orthorhombic ZrLa2O5 [Pnma] was studied in DFT (r2SCAN), where its density ρ equals 5.65 g cm⁻³, its formation energy with respect to competing phases equals 23 meV/atom and its energy of cohesion equals 7.21 eV/atom.
orthorhombic Cd2Au3Ba [Pnma] was studied in DFT (r2SCAN), where its density ρ equals 10.59 g cm⁻³, its formation energy with respect to competing phases equals 6 meV/atom, its energy of cohesion equals 2.92 eV/atom and its electronic density of states at the Fermi level N(EF) equals 0.35 per eV per atom.
κ-phase CoW4Hf9 was studied in DFT (r2SCAN), where its density ρ equals 14.52 g cm⁻³, its formation energy with respect to competing phases equals 16 meV/atom, its energy of cohesion equals 6.82 eV/atom and its electronic density of states at the Fermi level N(EF) equals 0.93 per eV per atom.
Within DFT (r2SCAN), tetragonal Zn3MgTe4 [I-42m] is found to have a density ρ of 5.08 g cm⁻³, a formation energy with respect to competing phases of 12 meV/atom and an energy of cohesion of 2.57 eV/atom.
Within DFT (r2SCAN), Sr3Ga3NbSi2O14 [P321] is found to have a density ρ of 4.63 g cm⁻³, a formation energy with respect to competing phases of -15 meV/atom and an energy of cohesion of 5.91 eV/atom. In experiments on it, the density is 4.65 g/cm³ (langasite type, single crystal, 298 K).
monoclinic HfMgLi2S4 [C2/m] was studied in r2SCAN+rVV10, where its density ρ equals 4.08 g cm⁻³, its formation energy with respect to competing phases equals 11 meV/atom and its energy of cohesion equals 4.74 eV/atom.
Within DFT (r2SCAN), Ca3Al [P63/m] is found to have a density ρ of 1.82 g cm⁻³, a formation energy with respect to competing phases of 21 meV/atom, an energy of cohesion of 2.61 eV/atom and an electronic density of states at the Fermi level N(EF) of 0.59 per eV per atom. When Ca3Al (amorphous) is measured, the density is 1.8 g/cm³.
Within DFT (r2SCAN), cubic Al2V3O [P4132] is found to have a density ρ of 5.00 g cm⁻³, a formation energy with respect to competing phases of 223 meV/atom, an energy of cohesion of 4.91 eV/atom and an electronic density of states at the Fermi level N(EF) of 0.50 per eV per atom.
monoclinic Ca3YMn3O15B4 [Pm] was studied in r2SCAN+U, where its density ρ equals 3.80 g cm⁻³ and its formation energy with respect to competing phases equals 17 meV/atom.
tetragonal TiPb2O4 [P42/mbc] was studied in DFT (r2SCAN), where its density ρ equals 7.69 g cm⁻³, its formation energy with respect to competing phases equals 20 meV/atom and its energy of cohesion equals 5.25 eV/atom.
Within optB86b-vdW, 1T-SiTe2 [P-3m1] is found to have a density ρ of 5.68 g cm⁻³, a formation energy with respect to competing phases of 73 meV/atom and an electronic density of states at the Fermi level N(EF) of 0.56 per eV per atom. In the lab, SiTe2 (phase not stated) shows a density of 4.39 g/cm³.
monoclinic IrLa2O6 [P21/c] was studied in DFT (r2SCAN), where its density ρ equals 7.12 g cm⁻³, its formation energy with respect to competing phases equals -31 meV/atom and its energy of cohesion equals 6.03 eV/atom.
Within DFT (r2SCAN), LaAl4 [I4/mmm] is found to have a density ρ of 3.86 g cm⁻³, a formation energy with respect to competing phases of 5 meV/atom, an energy of cohesion of 4.04 eV/atom and an electronic density of states at the Fermi level N(EF) of 0.50 per eV per atom. In experiments on LaAl4 (I4/mmm), the density is 4.08 g/cm³ (tetragonal, X-ray density).
hexagonal GaNi3La2 [P63/mmc] was studied in DFT (PBEsol), where its density ρ equals 7.43 g cm⁻³, its formation energy with respect to competing phases equals 75 meV/atom and its electronic density of states at the Fermi level N(EF) equals 0.78 per eV per atom.
Within r2SCAN+rVV10, Mn8Co [I4/mmm] is found to have a density ρ of 6.62 g cm⁻³, a formation energy with respect to competing phases of 35 meV/atom, an energy of cohesion of 3.67 eV/atom and an electronic density of states at the Fermi level N(EF) of 0.73 per eV per atom.
Within DFT (r2SCAN), Zr2CoCuSn2 [P3m1] is found to have a density ρ of 8.04 g cm⁻³, a formation energy with respect to competing phases of -17 meV/atom, an energy of cohesion of 4.89 eV/atom and an electronic density of states at the Fermi level N(EF) of 0.08 per eV per atom.
Within r2SCAN+rVV10, triclinic Bi25TlO39 [P1] is found to have a density ρ of 9.49 g cm⁻³, a formation energy with respect to competing phases of 9 meV/atom and an energy of cohesion of 4.04 eV/atom.
Within r2SCAN+rVV10, trigonal SnCs2Sb2S6 [P-3] is found to have a density ρ of 4.12 g cm⁻³, a formation energy with respect to competing phases of -9 meV/atom and an energy of cohesion of 3.45 eV/atom.
Within DFT (r2SCAN), YCoNi [Imma] is found to have a density ρ of 7.46 g cm⁻³, a formation energy with respect to competing phases of 60 meV/atom, an energy of cohesion of 4.71 eV/atom and an electronic density of states at the Fermi level N(EF) of 0.71 per eV per atom.
Within DFT (r2SCAN), Na2Li2B2O5 [Cmcm] is found to have a density ρ of 2.46 g cm⁻³, a formation energy with respect to competing phases of -16 meV/atom and an energy of cohesion of 5.29 eV/atom.
Within r2SCAN+rVV10, tetragonal GaHg2CuS4 [I-42m] is found to have a density ρ of 6.33 g cm⁻³, a formation energy with respect to competing phases of 37 meV/atom and an energy of cohesion of 3.06 eV/atom.
Within DFT (r2SCAN), monoclinic V3Te4 [C2/m] is found to have a density ρ of 6.42 g cm⁻³, a formation energy with respect to competing phases of 0 meV/atom, an energy of cohesion of 3.89 eV/atom and an electronic density of states at the Fermi level N(EF) of 0.60 per eV per atom.
Within r2SCAN+U, orthorhombic sodium manganese dioxide (NaMnO2) [Pmmn] is found to have a density ρ of 4.23 g cm⁻³ and a formation energy with respect to competing phases of -65 meV/atom. In the lab, it shows a density of 4.2 g/cm³ (β).
Within DFT (r2SCAN), orthorhombic Sc5AsS4 [Immm] is found to have a density ρ of 3.89 g cm⁻³, a formation energy with respect to competing phases of 13 meV/atom, an energy of cohesion of 5.49 eV/atom and an electronic density of states at the Fermi level N(EF) of 0.48 per eV per atom.